Li2TlAsTe4 (space group I-42m, No. 121)
functional: DFT-LDA
remark: doubtful: it relaxed to a cell whose proportions differ from the given one's by over 8%
softest optical mode frequency at q = 0 (negative if unstable): 12.46 1/cm

ZnSnSb2 (space group I-42d, No. 122)
functional: PET-MAD-S 1.6+D3(BJ) (machine-learned potential)
softest optical mode frequency at q = 0 (negative if unstable): 55.72 1/cm

Mg2TiSnO6 (space group R3, No. 146)
functional: SG4
calculated band gap Eg: 3.19 eV

In3GaN4 (space group R-3m)
functional: HISS
calculated Eg (direct): 2.510 eV